First-principles data

Within DD-r2SCANH with spin-orbit coupling, RbBiO2 (space group C2/c) is found to have a calculated bandgap of 4.04 eV.